Computed values

Task: estimate the LDA result for the (001) surface plane of CaO2 (space group Immm, orthorhombic) (film 13.7 angstroms in thickness) (remark: doubtful: it includes the strain energy of another functional's geometry).
Answer: E_surf 0.90 J/m^2

Q: What does r2SCAN give for the (001) surface of Cs5HBr4 (space group I4/mmm) (17.6 Å film)?
A: The E_surf is 0.09 J/m^2.

Task: estimate the HSE06 result for the (101) surface plane of Ru2PtAl3 (space group P4/mmm, tetragonal) (film 5.7 angstroms in thickness) (remark: doubtful: it includes the strain energy of another functional's geometry).
Answer: E_surf 2.66 J/m^2

Q: What does WC give for the (110) surface plane of BaRuCoO5 (space group C2/c, monoclinic) (film 10.4 angstroms in thickness) (remark: doubtful: it includes the strain energy of another functional's geometry)?
A: The E_surf is 0.72 J/m^2.

Q: What does BEEF-vdW give for the (100) surface plane of KScRu2O6 (space group Imm2, orthorhombic) (film 5.6 angstroms in thickness) (remark: doubtful: it includes the strain energy of another functional's geometry)?
A: The E_surf is 0.70 J/m^2.

Task: estimate the PBEsol result for the (010) surface plane of La3ScO6 (space group Amm2, orthorhombic) (film 14.0 angstroms in thickness) (remark: doubtful: the cell's symmetry or starting geometry may have kept it from a lower structure).
Answer: E_surf 1.51 J/m^2

Q: What does r2SCAN+rVV10 give for the (100) surface of Fe8Co2Si (space group C2/m) (13.7 Å film)?
A: The E_surf is 3.20 J/m^2.

Task: estimate the vdW-DF result for the (101) surface plane of CaCoSb2 (space group P4/nmm, tetragonal) (film 7.8 angstroms in thickness) (remark: doubtful: it includes the strain energy of another functional's geometry).
Answer: E_surf 0.57 J/m^2

Q: What does HSE06 give for the (010) surface of V4NiGa (space group Cmmm) (18.6 Å film) (remark: doubtful: it includes the strain energy of another functional's geometry)?
A: The E_surf is 3.74 J/m^2.

Task: estimate the optB86b-vdW result for the (010) surface plane of Cd2P3I (space group C2/c, monoclinic) (film 9.3 angstroms in thickness) (remark: doubtful: it includes the strain energy of another functional's geometry).
Answer: E_surf 0.89 J/m^2

Q: What does PBEsol give for the (100) surface plane of Pt4Zn3Ga (space group I4/mmm, tetragonal) (film 8.0 angstroms in thickness)?
A: The E_surf is 1.77 J/m^2.

Task: estimate the PBEsol result for the (100) surface of SrNi2P2 (space group I4/mmm) (11.7 Å film).
Answer: E_surf 1.11 J/m^2

Task: estimate the PBEsol result for the (001) surface plane of Sm2S3 (space group Pnma, orthorhombic) (film 7.5 angstroms in thickness).
Answer: E_surf 0.58 J/m^2

Q: What does r2SCAN+SOC give for the (110) surface plane of RuRh2Pd (space group P4/mmm, tetragonal) (film 5.7 angstroms in thickness)?
A: The E_surf is 2.51 J/m^2.

Q: What does HSE06 give for the (010) surface plane of Y2Cr2C3 (space group C2/m, monoclinic) (film 6.7 angstroms in thickness) (remark: doubtful: it includes the strain energy of another functional's geometry)?
A: The E_surf is 2.02 J/m^2.

Task: estimate the MACE-MPA-0 (machine-learned potential) result for the (100) surface plane of GdRuSi (space group P4/nmm, tetragonal) (film 8.3 angstroms in thickness).
Answer: E_surf 1.60 J/m^2